Fe2Pd5 (C2/c, monoclinic) | PET-OMat-S (machine-learned potential) | lowest zone-center optical phonon frequency (negative if imaginary): 76.62 1/cm